Calculated properties

With PBEsol, we obtain for the I_S defect (site 5 of 5) in MgZn5S5Te (P3m1) (on 1 of 15 sublattice sites) a computed occupied-unoccupied gap of 0.000 eV. With HSE06+D3(BJ), we obtain for the Sn_Se defect (site 1 of 2) in GaSe (P-6m2) (on 1 of 16 sublattice sites) a computed occupied-unoccupied gap of 0.000 eV. With PBEsol, we obtain for Se substituting for P (site 2 of 6) in In2AlP3 (P3m1) (16.7% Se) a computed occupied-unoccupied gap of 0.000 eV. Calculations on Al3N2P (Cm) with LDA yield a computed occupied-unoccupied gap of 0.092 eV.